Within DFT-r2SCAN, a neutral niobium-on-germanium antisite defect (Nb_Ge) (next to 8 Nb and 2 Ta) in Ge₃Nb₄Ta [C2/c] (32-atom cell, μ_i = μ_i(pure element)) is found to have an E_f of 2.36 eV.

Within mBEEF, a neutral oxygen monovacancy (V_O) (next to 1 Hf and 2 Ti) in GeHf₂O₈Ti [Pmmm] (36-atom cell, μ_i = μ_i(pure element)) (remark: doubtful: it includes the strain energy of another functional's geometry) is found to have an E_f of 5.66 eV.

Within MS1, a neutral tellurium-on-zinc antisite defect (Te_Zn) (next to 1 S and 3 Te) in STe₃Zn₄ [Amm2] (32-atom cell, μ_i = μ_i(pure element)) (remark: doubtful: it includes the strain energy of another functional's geometry) is found to have an E_f of 2.55 eV.

Neutral interstitial platinum (Ptᵢ) in In₄Pt₃ [R3̄m] (28-atom simulation cell, In-rich chemical potentials) was studied in rVV10 (remark: doubtful: it includes the strain energy of another functional's geometry), where its E_f equals 1.69 eV.

Within DFT-HSE06, a neutral aluminum monovacancy (V_Al) (site 2 of 3) in Al₄Ba₂Ga₃Zn [P4̄m2] (30-atom cell, μ_i = μ_i(pure element)) (remark: doubtful: it includes the strain energy of another functional's geometry) is found to have an E_f of 1.09 eV.

A neutral arsenic monovacancy (V_As) in As₃GeRh₆Sr [P6̄m2] (33-atom cell, μ_i = μ_i(pure element)) was studied in DFT-PBEsol, where its E_f equals 3.05 eV.

A neutral rhodium monovacancy (V_Rh) in NbPtRhRu [Pmmm] (32-atom cell, μ_i = μ_i(pure element)) was studied in r²SCAN+SOC (remark: doubtful: it includes the strain energy of another functional's geometry), where its E_f equals 2.81 eV.

A neutral nitrogen monovacancy (V_N) in CHf₂N [R3m] (28-atom cell, μ_i = μ_i(pure element)) was studied in DFT-r2SCAN (remark: doubtful), where its E_f equals 4.59 eV.

A neutral tellurium monovacancy (V_Te) (next to 1 Ag and 3 Ni) in AgNi₅Te₈ [I4̄m2] (28-atom cell, μ_i = μ_i(pure element)) was studied in DFT-r2SCAN, where its E_f equals 0.74 eV.

Within DFT (LDA), a neutral Sc vacancy in Sc2ZrAlC [P4/mmm] (30-atom cell, from the pure elements) (remark: doubtful: it includes the strain energy of another functional's geometry) is found to have an E_f of 4.13 eV.

A neutral Tl-on-Os antisite in OsTlO3 [R-3] (40-atom cell, from the pure elements) was studied in DFT-HSE06 (remark: doubtful: it includes the strain energy of another functional's geometry), where its E_f equals -3.19 eV.

Within DFT-HSE06, a neutral sulfur monovacancy (V_S) (next to 4 Cd) in Cd₅S₂Te₄Zn [P1] (24-atom cell, μ_i = μ_i(pure element)) is found to have an E_f of 2.88 eV.

A neutral iridium monovacancy (V_Ir) (site 3 of 4) in Ir₉Sc₂Zr [P4/mmm] (24-atom cell, μ_i = μ_i(pure element)) was studied in DFT-HSE06 (remark: doubtful: it includes the strain energy of another functional's geometry), where its E_f equals 2.89 eV.

A neutral Si vacancy (next to 4 Si) in SnGeSi14 [I-4m2] (32-atom cell, from the pure elements) was studied in SG4, where its E_f equals 3.07 eV.

A neutral oxygen monovacancy (V_O) (next to 2 Hf and 2 Zn) in HfO₈SnZn₄ [P2/m] (28-atom cell, μ_i = μ_i(pure element)) was studied in r²SCAN+rVV10, where its E_f equals 5.69 eV.

A neutral molybdenum monovacancy (V_Mo) (next to 4 Ge, 8 Mo and 2 Ti) in Ge₂Mo₅Ti [P4̄m2] (32-atom cell, μ_i = μ_i(pure element)) was studied in DFT-HSE06 (remark: doubtful: it includes the strain energy of another functional's geometry), where its E_f equals 3.15 eV.

A neutral Mg-on-Ni antisite in Mg2Ni3Si [R-3m] (24-atom cell, from the pure elements) was studied in DFT-HSE06 (remark: doubtful: it includes the strain energy of another functional's geometry), where its E_f equals 1.64 eV.

Within PET-OMAD-S (machine-learned potential), a neutral gallium monovacancy (V_Ga) (next to 4 Al, 6 Ga and 2 Y) in AlGa₄Y [Pmma] (48-atom cell, μ_i = μ_i(pure element)) (remark: doubtful: the cell, or its vacuum, may be too small for this result) is found to have an E_f of 0.04 eV.

Within r²SCAN+SOC, a neutral H interstitial in BaAg10Zn2 [P-1] (26-atom cell, from the pure elements) (remark: doubtful: it includes the strain energy of another functional's geometry) is found to have an E_f of 0.20 eV.

A neutral sodium-on-barium antisite defect (Na_Ba) in B₃Ba₄N₆Na [Im3̄m] (28-atom cell, μ_i = μ_i(pure element)) was studied in DFT-r2SCAN, where its E_f equals 3.34 eV.

A neutral Na vacancy in Na2ZrF6 [P-31m] (27-atom cell, from the pure elements) was studied in GAM (remark: doubtful: it includes the strain energy of another functional's geometry), where its E_f equals 6.64 eV.

Within PET-OMat-S (machine-learned potential), a neutral palladium-on-tin antisite defect (Pd_Sn) in Pd₅SnY [P4/mmm] (28-atom cell, μ_i = μ_i(pure element)) is found to have an E_f of 2.49 eV.

Within DFT-r2SCAN, a neutral gallium monovacancy (V_Ga) in GaSi₃W₂ [P4mm] (24-atom cell, μ_i = μ_i(pure element)) is found to have an E_f of 2.91 eV.

Within MS1, a neutral oxygen monovacancy (v_O) (next to 1 Ni and 2 Te) in NiO₁₀Te₂V₂ [P1̄] (30-atom cell, μ_i = μ_i(pure element)) (remark: doubtful: it includes the strain energy of another functional's geometry) is found to have an E_f of 2.82 eV.